Simulation summary

When a neutral Hf-site vacancy (site 1 of 2) in ordered Hf0.75Zr0.25C (Pmmm) (32 atoms per supercell, pure elements as reference) is calculated with r2SCAN, the defect formation energy is 9.50 eV.

We ran r2SCAN on a neutral O-site vacancy (site 3 of 8) in ordered Zr0.25Ti0.75O2 (Pm) (24 atoms per supercell, pure elements as reference) (remark: doubtful: it includes the strain energy of another functional's geometry) and found that its defect formation energy is 6.37 eV.

We ran revPBE+D3(BJ) on neutral S on the Se site (site 2 of 3) in Se5S (C2) (36-atom simulation cell, Se-rich chemical potentials) (remark: doubtful: it includes the strain energy of another functional's geometry) and found that its defect formation energy is -0.01 eV.

When a neutral P vacancy (next to 4 Al) in BAl3P2As2 (P3m1) (32-atom cell, from the pure elements) is calculated with PBEsol, the defect formation energy is 3.73 eV.

We ran r2SCAN on a neutral Si vacancy in IrCoGeSi (P21) (32-atom cell, from the pure elements) (remark: doubtful: it includes the strain energy of another functional's geometry) and found that its defect formation energy is 0.48 eV.

We ran PBEsol on a neutral Nb vacancy in TaNbC2 (Pmm2) (32-atom cell, from the pure elements) and found that its defect formation energy is 4.44 eV.

When a neutral Sn-on-Ge antisite (next to 2 Si and 2 Sn) in SnSi2Ge3 (I-4m2) (under +1% of biaxial strain in the (001) plane, 54-atom cell, from the pure elements) is calculated with LDA, the defect formation energy is 0.22 eV.

When a neutral N-site vacancy (site 2 of 4) in Al5ScN6 (R3) (24 atoms per supercell, pure elements as reference) is calculated with PET-OMat-S (machine-learned potential), the defect formation energy is 4.19 eV.

When a neutral S-on-Mo antisite (site 3 of 3) in Mo3ReS8 (Pmm2) (24-atom cell, from the pure elements) is calculated with PET-OMat-S (machine-learned potential) (remark: doubtful: it includes the strain energy of another functional's geometry), the defect formation energy is 5.95 eV.

When neutral Si on the C site (next to 1 Nb and 3 Si) in NbSiC2 (P6_3mc) (32 atoms per supercell, pure elements as reference) is calculated with LDA, the defect formation energy is 1.62 eV.

We ran LDA on a neutral Cd vacancy in CdZn2O3 (Cmc21) (24-atom cell, from the pure elements) (remark: doubtful: it includes the strain energy of another functional's geometry) and found that its defect formation energy is 5.31 eV.

We ran PBE on a neutral Sn-site vacancy (3-fold site) in Sn4As3 (R-3m) (28-atom simulation cell, Sn-rich chemical potentials) and found that its defect formation energy is 0.98 eV.

We ran PET-OMAD-S (machine-learned potential) on a neutral Al vacancy (site 2 of 2) in C14 ZrAl2 (P63/mmc) (36-atom cell, Al-rich) and found that its defect formation energy is 1.84 eV.

When a neutral O-site vacancy (4-fold site) in monoclinic ZrO2 (24-atom simulation cell, O-rich chemical potentials) is calculated with r2SCAN+D3(BJ)-ATM, the defect formation energy is 6.57 eV.

When a neutral Ge-site vacancy (next to 2 Ge and 2 Si) in Ge5Si (Cm) (30-atom simulation cell, Si-rich chemical potentials) is calculated with LDA, the defect formation energy is 3.18 eV.

When a neutral interstitial Li atom in SnGe4Si (C2) (24 atoms per supercell, pure elements as reference) is calculated with r2SCAN (remark: doubtful: it includes the strain energy of another functional's geometry), the defect formation energy is 0.32 eV.

We ran LDA on a neutral Mo-site vacancy in MoZrN2 (P-6m2) (32 atoms per supercell, pure elements as reference) (remark: doubtful: it includes the strain energy of another functional's geometry) and found that its defect formation energy is 0.46 eV.

When a neutral N interstitial in MnS (I-4m2) (32-atom cell, Mn-rich) is calculated with r2SCAN, the defect formation energy is 1.95 eV.

When a neutral Si-site vacancy (site 1 of 4) in ordered Sn0.5Ge0.5Si2N4 (Pm) (28 atoms per supercell, pure elements as reference) is calculated with PBE, the defect formation energy is 10.70 eV.

We ran PBE+D3(BJ) on neutral P on the Ga site in Al2GaP3 (P3m1) (24 atoms per supercell, pure elements as reference) (remark: doubtful: it includes the strain energy of another functional's geometry) and found that its defect formation energy is 2.60 eV.

When neutral Al on the Ga site in ordered In0.25Ga0.25Al0.5N (Pm) (32 atoms per supercell, pure elements as reference) is calculated with PBE, the defect formation energy is -1.85 eV.

We ran PET-OMat-S (machine-learned potential) on neutral W on the Mo site (site 1 of 2) in Mo2WTaP4 (Amm2) (24 atoms per supercell, pure elements as reference) and found that its defect formation energy is 0.50 eV.

We ran PET-OMAD-S (machine-learned potential) on a neutral Se-site vacancy (site 1 of 4) in W3NbSe8 (Pmm2) (24 atoms per supercell, pure elements as reference) (remark: doubtful: it includes the strain energy of another functional's geometry) and found that its defect formation energy is 3.42 eV.

We ran PBE+D3 on a neutral Mg-on-Sr antisite in SrMg2Bi2 (P-3m1) (30-atom cell, from the pure elements) (remark: doubtful: it includes the strain energy of another functional's geometry) and found that its defect formation energy is 2.34 eV.

When a neutral Sb-site vacancy in GaSb (I-4m2) (Ga-rich chemical potentials, 32 atoms per supercell, biaxial ε_∥ = +3% in (001)) is calculated with WC (remark: doubtful: it includes the strain energy of another functional's geometry), the defect formation energy is 2.71 eV.

We ran PBEsol on a neutral As-site vacancy (next to 1 As, 2 Os and 1 Ru) in RuOsAs4 (P2/m) (24 atoms per supercell, pure elements as reference) (remark: doubtful: it includes the strain energy of another functional's geometry) and found that its defect formation energy is 3.71 eV.

When a neutral Te-site vacancy (next to 3 Ti) in a sheet of ZrTiPTe2 (35 atoms per supercell, pure elements as reference) is calculated with PET-MAD-S 1.6 (machine-learned potential), the defect formation energy is 1.80 eV.

We ran r2SCAN+D3(BJ) on a neutral Se-site vacancy in Ta2Se (P4/nmm) (24-atom simulation cell, Ta-rich chemical potentials) and found that its defect formation energy is 1.29 eV.

When a neutral H-site vacancy in GaCaGeH (P3m1) (36 atoms per supercell, pure elements as reference) is calculated with r2SCAN, the defect formation energy is 0.53 eV.

When a neutral Si-site vacancy in LiBSiO4 (I-4) (35 atoms per supercell, pure elements as reference) is calculated with PBEsol, the defect formation energy is 15.03 eV.

We ran r2SCAN on a neutral Li interstitial in LiYHfZr (P3m1) (36-atom cell, from the pure elements) (remark: doubtful: it includes the strain energy of another functional's geometry) and found that its defect formation energy is -0.61 eV.

We ran RPBE on the neutral Al self-interstitial in Al3Ag (P4/mmm) (Ag-rich chemical potentials, 32 atoms per supercell, biaxial ε_∥ = -1% in (001)) (remark: doubtful: it includes the strain energy of another functional's geometry) and found that its defect formation energy is 2.87 eV.